Simulation summary

1. cleavage of Si3H8* into SiH3SiH2SiH2* and H* on the (111) face of Ni/Si-terminated NiSi predosed with 0.6 iPr-dad per square nanometre, 1.54 nm² cell, iPr-dad: 1,4-diisopropyl-1,4-diazabutadiene: r2SCAN+rVV10//rev-vdW-DF2 (remark: the same calculation in rev-vdW-DF2 missed its lab check on clean surfaces' barriers; an adsorbed state may be short-lived; getting through the layer probably has a higher barrier; no saddle, as the path falls straight to the products; the top lies below the separated reactants or products) ΔE_max of the proposed path vs. adsorbed reactant -0.27 eV
2. SiH2* dissociation to SiH* + H* at the (100) surface of iridium: r2SCAN+rVV10//rev-vdW-DF2 (remark: the same calculation in rev-vdW-DF2 missed its lab check; no saddle was found on the path) ΔE_max of the proposed path vs. adsorbed reactant 0.00 eV
3. reaction Ru(chd)(CO)3* → Ru(cyclo[CH2CHCHCHCHCH])(CO)3* + H* on Ru(10-15) precovered with 1.2 chd per nm², 1.69 nm² cell, chd: 1,3-cyclohexadiene: rev-vdW-DF2 (remark: this method missed its lab check on clean surfaces' barriers; an adsorbed state may be short-lived; no saddle, as the path falls straight to the products) ΔE_max of the proposed path vs. adsorbed reactant 0.15 eV
4. the reaction SiH4* → SiH3* + H* on Ni-terminated δ-Ni2Si(100) (axes b < a < c) precovered with 5.7 CO per nm², 1.05 nm² cell: r2SCAN+rVV10//rev-vdW-DF2 (remark: the same calculation in rev-vdW-DF2 missed its lab check on clean surfaces' barriers; the layer rearranges into a higher form than its reference, and a lower one may exist; it may split as it lands; no saddle was found on the path) ΔE_max of the proposed path vs. adsorbed reactant 0.05 eV
5. fragmentation of surface-bound Co(CO)4 into Co(CO)3 and CO adsorbates on Si-terminated CoSi2(111) after preadsorption of 5.4 × 10¹⁴ Co atoms/cm², surface cell area 1.12 nm²: RPBE//rev-vdW-DF2 (remark: an adsorbed state may be short-lived; it may split as it lands; the program warned about an electronic state; no saddle, as the path falls straight to the products; the top lies below the separated reactants or products) ΔE_max of the proposed path vs. adsorbed reactant -0.19 eV
6. the reaction Rh(C2H4)2(acac)* → Rh(C2H4)(acac)* + C2H4* on Rh(111) precovered with 5.1 C2H5 per nm², 1.57 nm² cell, acac: acetylacetonate: optB88-vdW//rev-vdW-DF2 (remark: the same calculation in rev-vdW-DF2 missed its lab check on clean surfaces' barriers; the barrier may be too high, as the path starts above the reactants' lowest state; no saddle, and the path may rise further) ΔE_max of the proposed path vs. adsorbed reactant 1.46 eV, barrier along the proposed path, relative to the gas-phase reactant 0.50 eV
7. the reaction Co(iPr-amd)2* → Co(iPr-amd)* + iPr-amd* on Co/Si-terminated CoSi(100) precovered with 5.1 Cl per nm², 1.56 nm² cell, iPr-amd: N,N'-diisopropylacetamidinate: RPBE//rev-vdW-DF2 (remark: includes a transfer of charge that depends on the cell, and is probably overstated; the surface itself rearranges; the layer rearranges into a higher form than its reference, and a lower one may exist; a lower path may have been missed; no saddle was found on the path; may be bound too weakly, as this method favours another spin) ΔE_max of the proposed path vs. adsorbed reactant 5.18 eV
8. the reaction AlH3(N(CH3)3)* → AlH3* + N(CH3)3* on Al/Ni-terminated NiAl(110) precovered with 3.2 PF3 per nm², 0.94 nm² cell: rev-vdW-DF2 (remark: this method missed its lab check on clean surfaces' barriers; no saddle was found on the path) ΔE_max of the proposed path vs. adsorbed reactant 1.00 eV, barrier along the proposed path, relative to the gas-phase reactant -1.07 eV
9. the reaction Al(CH3CH(CH2)CH3)2(CH3)* → Al(CH3CH(CH2)CH3)(CH3)* + CH3CH(CH2)CH3* on Al-terminated D023-ZrAl3(110): RPBE//rev-vdW-DF2 (remark: no saddle, as the path falls straight to the products) ΔE_max of the proposed path vs. adsorbed reactant 0.14 eV, barrier along the proposed path, relative to the gas-phase reactant 0.15 eV
10. TaCl5* → TaCl4* + Cl* over Si-terminated TaSi2(10-12) in the presence of 3.9 N(CH3)2 per nm², surface cell area 1.53 nm²: rev-vdW-DF2 (remark: this method missed its lab check on clean surfaces' barriers; the layer rearranges into a higher form than its reference, and a lower one may exist; the barrier may be far too high, as the top wasn't joined to the reactant; no saddle, as the path falls straight to the products) ΔE_max of the proposed path vs. adsorbed reactant 1.26 eV, barrier along the proposed path, relative to the gas-phase reactant 0.60 eV
11. reaction AlH3(N(CH3)3)* → AlH3* + N(CH3)3* on Al-terminated θ-CuAl2(001) precovered with 2.2 Me-amd per nm², 1.83 nm² cell, Me-amd: N,N'-dimethylacetamidinate: r2SCAN+rVV10//rev-vdW-DF2 (remark: the same calculation in rev-vdW-DF2 missed its lab check on clean surfaces' barriers; the layer has a lower arrangement that the search missed; the layer rearranges into a higher form than its reference, and a lower one may exist; no saddle, and the path may rise further) ΔE_max of the proposed path vs. adsorbed reactant 0.95 eV, barrier along the proposed path, relative to the gas-phase reactant -0.32 eV